r2SCAN meta-GGA predicts that AgPaO3(11-20) surface (space group R-3c, No. 167) has a surface energy of 1.05 J/m².